Computed values

monoclinic WSeTe in Pm, monoclinic, isolated sheet, number of layers: 1
functional: r²SCAN+D3(BJ)
cleavage energy Ecl: 0.43 J/m²

monoclinic MgP₂SnS₆ in C2, monoclinic, isolated sheet, number of layers: 1
functional: r²SCAN+rVV10
cleavage energy Ecl: 0.23 J/m²

SiS2 in P42/nmc, sheet, 4 layers
functional: r²SCAN+D3(BJ)
cleavage energy Ecl: 0.31 J/m²

Sb2SeTe2 in R3m, sheet, 1 layer
functional: PBE+D3(BJ)
cleavage energy Ecl: 0.48 J/m²

monoclinic TiSnSe₄ in P2/m, monoclinic, isolated sheet, number of layers: 1
functional: DFT (LDA)
cleavage energy Ecl: 0.31 J/m²

brucite MgH₂O₂ in P3̄m1, trigonal, isolated sheet, 2 ML
functional: PET-MAD-S 1.6+D3(BJ) (machine-learned potential)
cleavage energy Ecl: 0.62 J/m²

monoclinic BiSb₅Te₉ in Cm, monoclinic, isolated sheet, number of layers: 1
functional: r²SCAN+D3(BJ)
cleavage energy Ecl: 0.32 J/m²

graphite (carbon) in P6₃/mmc, hexagonal, isolated sheet, 2 ML
functional: DFT (LDA)
remark: doubtful: differences from other cells or methods may come from unequal k-meshes, smearings or other settings
cleavage energy Ecl: 0.18 J/m²

rhombohedral Al₂TeSe in R3m, rhombohedral, isolated sheet, number of layers: 1
functional: PET-OMat-S+D3(BJ) (machine-learned potential)
cleavage energy Ecl: 0.28 J/m²

rhombohedral In₂SeS in R3m, rhombohedral, isolated sheet, 4 ML
functional: DFT (LDA)
cleavage energy Ecl: 0.25 J/m²

monoclinic GeSSe in P2/m, monoclinic, isolated sheet, number of layers: 1
functional: PBE+D3(BJ)
cleavage energy Ecl: 0.36 J/m²

CdI2 in R-3m, sheet, 1 layer
functional: PBE+D3(BJ)
cleavage energy Ecl: 0.22 J/m²

WMoSe4 in Pmma, sheet, 3 layers
functional: PBE+D3(BJ)
cleavage energy Ecl: 0.59 J/m²

orthorhombic Ge₂SSe in Pmc2₁, orthorhombic, isolated sheet, number of layers: 1
functional: rev-vdW-DF2
cleavage energy Ecl: 0.51 J/m²

3R-niobium(IV) selenide, isolated sheet, 2 ML
functional: DFT (LDA)
cleavage energy Ecl: 0.32 J/m²

hexagonal boron monoarsenide (BAs) in P6₃/mmc, hexagonal, isolated sheet, number of layers: 1
functional: rev-vdW-DF2
cleavage energy Ecl: 0.30 J/m²

rhombohedral BiSbS₃ in R3m, rhombohedral, isolated sheet, 2 ML
functional: DFT (LDA)
cleavage energy Ecl: 0.32 J/m²

orthorhombic MoReS₄ in Pmmn, orthorhombic, isolated sheet, number of layers: 1
functional: rev-vdW-DF2
cleavage energy Ecl: 0.54 J/m²

trigonal platinum disulphide (PtS₂) in P3̄m1, trigonal, isolated sheet, number of layers: 1
functional: PBE+D3(BJ)
cleavage energy Ecl: 0.57 J/m²

orthorhombic diantimony triselenide (Sb₂Se₃) in Pnma, orthorhombic, isolated sheet, 2 ML
functional: PBE+D3(BJ)
cleavage energy Ecl: 0.56 J/m²

monoclinic Al₂InGaTeSe₃ in Cm, monoclinic, isolated sheet, 2 ML
functional: MACE-MPA-0+D3(BJ) (machine-learned potential)
cleavage energy Ecl: 0.25 J/m²

orthorhombic chromium(III) oxide chloride (CrOCl) in Pmmn, orthorhombic, isolated sheet, number of layers: 1
functional: vdW-DF-C09
cleavage energy Ecl: 0.32 J/m²

Ga4SeS3 in Cm, sheet, 1 layer
functional: PBE+D3(BJ)
cleavage energy Ecl: 0.29 J/m²

monoclinic In₆Te₂Se₃S in Cm, monoclinic, isolated sheet, 2 ML
functional: PBE+D3(BJ)
cleavage energy Ecl: 0.29 J/m²